First-principles data

* Yb₂Ni₃B₆ in No. 65: r2SCAN net magnetic moment μ 0.00 μB per atom
* Ti₃MoN₄ in No. 221: r2SCAN (remark: has imaginary modes; without LO-TO splitting) highest phonon wavenumber at q = 0 (without LO–TO splitting) 542 cm^-1
* Sr₅O(PO₄)₃ in No. 176: r2SCAN average self-force constant of Sr 120 N/m, average self-force constant of P 1010 N/m, average self-force constant of O 297 N/m
* CsCuS₄ in No. 19: r2SCAN+rVV10 root-mean-square displacement of Cs along one axis at 298 K 0.158 Å, root-mean-square displacement of Cu along one axis at 298 K 0.135 Å, root-mean-square displacement of S along one axis at 298 K 0.132 Å
* BaGa₂Se₄ in No. 97: r2SCAN+rVV10 and r2SCAN wavenumber ν̃ of the most intense IR line 218 cm^-1, IR intensity of the most intense mode 642 km/mol, infrared intensity sum 1327 km/mol, max. polar LO freq. 272 cm^-1
* half-Heusler ZrCoSb in No. 216, at 300 kelvin: r2SCAN phonon thermal conductivity 26 W/mK, monoisotopic lattice thermal conductivity 27 W/mK, lattice thermal conductivity including grain-boundary scattering (100 nm grains) 17 W/mK, thermal diffusivity of the lattice 12 mm²/s, CV per unit volume 2.08 MJ/(m³ K), heat-capacity-weighted anharmonic linewidth (% of frequency) 0.44 [observed: thermal conductivity = 21 W/(m K) (half-Heusler, 298 K)]
* K₂Zn₂Be₂Si₃O₁₁ in No. 74: r2SCAN electronic part of the relative permittivity (εel) 2.69, ε_ion 4.35, real part of the refractive index 1.64, birefringence δ 0.016, reflectance R (hν < Eg) 0.059, electronic part of the polarisability (αel) 21.0 Å³ per formula unit
* Pt₂Si (diplatinum silicide) in No. 139: r2SCAN plasma frequency 7.4 eV, r.m.s. band velocity at the Fermi level 1.17 ×10⁶ m/s, Allen–Dynes logarithmically averaged phonon energy 12 meV, α²F(ω)/ω-weighted RMS phonon energy 21 meV, product λ⟨ω²⟩ of electron-phonon coupling strength and mean-square phonon energy 110 meV², phonon energy at 50% of the integrated e-ph coupling strength λ 9.6 meV